First-principles data

Al3Sc (Pm-3m), free-standing 1.02 nm thick (100) film, 5 atomic layers, both faces Al-terminated, with 6 H atoms/nm² adsorbed in an ordered layer on the top face by PBEsol on rescaled r²SCAN geometries (remark: this method missed its lab check on elements' work functions) => work function (mean of the top and bottom faces) 4.23 eV
gas-phase dissociation MoCl3(OEt)⁺ → MoCl3 + OEt⁺ (rearranged) by ωB97M-V//ωB97X-D3(BJ) (remark: not checked against measurements) => dissociation energy at 0 K 1.39 eV
polar Pca2₁ phase of Hf₀.₅Zr₀.₅O₂ with 6.25 cat.% Ge, (001) film at -1% biaxial strain, one quasi-random Hf15Zr15Ge2O64 cell by r²SCAN+rVV10 => volume per cation site 32.97 Å³, mean polar displacement of the anions from their fluorite sites 0.254 Å, mean in-plane stress (positive if tensile) -4.3 GPa
amorphous In-Ga-Zn oxide (In:Ga:Zn = 4:2:3), In atom (bonded to 6 O at 2.10 to 2.36 Å), defect-free, quenched sample 4 by r2SCAN (remark: such values missed their lab check, which had only other elements; a learned potential made the glass) => quadrupole coupling C_Q of ¹¹⁵In 211 MHz, field-gradient asymmetry η 0.71
WF₄ on Si-terminated tetragonal WSi₂(112) by rev-vdW-DF2 (remark: some starts fell apart, so it may be short-lived) => zero-point energy change on adsorption 0.01 eV, net Bader charge on the adsorbate -0.82 e, work function change on adsorption (one adsorbate per 1.24 nm²) 0.29 eV, highest harmonic wavenumber of the adsorbate 634 cm-1
Mo₂C (Pbcn, orthorhombic), H bound to the Mo vacancy by RPBE on rescaled r²SCAN geometries (remark: not checked against measurements) => log10 of the vacancies per host atom needed to trap half of the H (100 °C) -4.0, log10 of the vacancies per host atom needed to trap half of the H (400 °C) -2.3, log10 of the vacancies per host atom needed to trap half of the H (800 °C) -1.6
amorphous InGaO_x (In/Ga = 1/2), O atom (of a hydroxyl; neighbours Ga at 1.95 Å (which has 5 O), In at 2.29 Å (5 O); H at 0.972 Å; 0.97 Å from the defect) at interstitial H (charge -1; as a hydroxyl; nearest metals Ga at 2.4 Å, In at 2.5 Å, In at 2.8 Å, Ga at 2.9 Å and Ga at 3.0 Å) by LAK on r²SCAN geometries (remark: such values missed their lab check; a learned potential made the glass; it may ionize in a larger cell; metals trap two of the electrons, and in HSE06 such forms are almost never as stable as charge +1) => quadrupole coupling C_Q of ¹⁷O -5.94 MHz, field-gradient asymmetry η 0.39
the reaction CHCHCHCHCH* → CHCHCHCCH* + H* on Co/Si-terminated CoSi(100) by rev-vdW-DF2 (remark: not checked against measurements) => reaction energy (each species adsorbed separately) 0.50 eV
the reaction IrO3* → IrO2* + O* on Ir(111) by RPBE//rev-vdW-DF2 (remark: this method puts whole depositions too far uphill) => reaction energy (each species adsorbed separately) -0.78 eV
same-plane divacancy V_2S in freestanding 1L-SnS (puckered phase) by HSE06 (remark: the same atoms are lower as another defect; not checked against measurements) => formation energy when neutral (from α-S) 4.10 eV, formation energy when neutral (Sn-rich) 2.46 eV, formation energy when neutral (S-rich) 4.10 eV
CH₃CH₂C(O)CHCHCHCH on Ru(0001) by optB88-vdW//rev-vdW-DF2 (remark: the same calculation in rev-vdW-DF2 missed its lab check) => formation energy (against CH4(g), H2O(g) and H2(g)) 4.91 eV
Ga–Sc co-doped polar o-phase ZrO₂ (Pca2_1) with Ga on 6.25% and Sc on 6.25% of cation sites, compensated by vacancies on 3.12% of O sites, stress-free, one quasi-random Zr28Ga2Sc2O62 cell, single domain, axis 1 the long one and 3 along the polarization as counted from fluorite by LDA (remark: not checked against measurements; the polar phase is strongly distorted) => elastic constant C44 36 GPa, elastic constant C55 55 GPa, elastic constant C66 86 GPa
the gas-phase reaction GeH3(OMe) → GeH2 + MeOH by transition-state theory on PBE0-D3(BJ) (remark: not checked against measurements) => log10 of the high-pressure rate constant in s⁻¹ (200 °C) -11.5, log10 of the high-pressure rate constant in s⁻¹ (300 °C) -7.1, log10 of the high-pressure rate constant in s⁻¹ (400 °C) -4.0
P21/c Hf₀.₅Zr₀.₅O₂ with 18.8% of the cations replaced by Lu, charge-balanced by O vacancies at 4.69% site concentration, stress-free, one quasi-random Hf13Zr13Lu6O61 cell by LDA (remark: not checked against measurements; the polar phase is strongly distorted; the monoclinic phase is strongly distorted) => energy relative to the polar Pca21 phase -14.7 meV per formula unit
Si₄O₅N₂ (amorphous), one H2O molecule, at one cell's lowest site, centred 2.26 Å from the nearest atom of the undisturbed glass, closest contact H to O 2.05 Å by r²SCAN on r²SCAN+rVV10 geometries (remark: not checked against measurements; a learned potential made the glass; for the intact gas, which may also react with the glass) => solution energy (from the free gas, negative if bound) -0.57 eV
α-cristobalite SiO2(101) with 4.9 single silanols per nm², N atom (in C8H21HfN2; bonded to 2 C and Hf; one of 2 alike) of the adsorbed product of the step O-Hf(NEt2)3* → O-HfH(NEt2)2* + EtN=CHMe (earlier: Hf(NEt2)4 binds at O-H and loses NEt2 as HNEt2), coverage 0.61 per nm² by r²SCAN ΔSCF on r²SCAN+rVV10 geometries (remark: its lab check passed, but had no case like this; the product may have lower forms) => core-level N 1s binding energy (from the vacuum level of the adsorbate-free surface, calibrated to one measured line) 402.65 eV